AgGaTeSe (I2₁2₁2₁) / DFT (r2SCAN) / mixing energy relative to AgGaTe₂ and AgGaSe₂ in the P4̄m2 structure 7.506 meV per atom